| crystal | symmetry | theory | remark | highest-frequency Γ mode without LO–TO splitting [cm^-1] |
|---|---|---|---|---|
| Sc2CuGe3 | P-6m2 | DFT-HSE06 | without LO-TO splitting | 284 |
| TiNi6P | P4/mmm | DFT-PBEsol | without LO-TO splitting | 309 |
| ZrFePd2 | I4/mmm | DFT-HSE06 | without LO-TO splitting | 229 |
| In4GaPSb4 | Imm2 | SevenNet-0 (machine-learned potential) | without LO-TO splitting | 261 |
| Co2In | P63/mmc | PET-OMat-S (machine-learned potential) | without LO-TO splitting | 255 |
| Cs5HF4 | C2/m | PET-MAD-S 1.6 (machine-learned potential) | without LO-TO splitting | 594 |
| Pt3AuY2 | P4mm | DFT-PBEsol | without LO-TO splitting | 179 |
| HgNiCe | P-62m | SevenNet-l3i5 (machine-learned potential) | without LO-TO splitting | 170 |
| LaOs2Hg2C | P4/mmm | DFT-HSE06 | without LO-TO splitting | 397 |
| GaSc4YN6 | P3m1 | MACE-MPA-0 (machine-learned potential) | without LO-TO splitting | 624 |
| Pd8Zr | I4/mmm | GFN1-xTB (tight binding) | without LO-TO splitting | 170 |
| NaLaIn2I6 | R3 | PET-OMat-S (machine-learned potential) | without LO-TO splitting | 126 |
| Mg2HgZnTe4 | P3m1 | SevenNet-0 (machine-learned potential) | without LO-TO splitting | 253 |
| Ag3Cu2NiSn2 | R3m | PET-OMat-S (machine-learned potential) | without LO-TO splitting | 178 |
| C6H14Fe2N4O4Se2 | P-1 | rVV10 | without LO-TO splitting | 3052 |
| FeAu5Ag2 | I4/mmm | DFT-PBEsol | without LO-TO splitting | 170 |
| Sn5GeC4 | Cm | MACE-MPA-0 (machine-learned potential) | without LO-TO splitting | 496 |
| Ni4BGe | P4/mmm | DFT-PBEsol | without LO-TO splitting | 512 |
| Cr6N | P-31m | SevenNet-l3i5 (machine-learned potential) | without LO-TO splitting | 482 |
| Sn2CoZr4Hf2 | Amm2 | MACE-MPA-0 (machine-learned potential) | without LO-TO splitting | 175 |
| RbNiO6I | P312 | LDA+U | without LO-TO splitting | 678 |
| SnAg2Se3 | Cmc21 | MACE-MPA-0 (machine-learned potential) | without LO-TO splitting | 209 |
| ZnNi2Co | P4/mmm | DFT-PBEsol | without LO-TO splitting | 280 |
| GeRuSi | Pnma | PET-OMat-S (machine-learned potential) | without LO-TO splitting | 397 |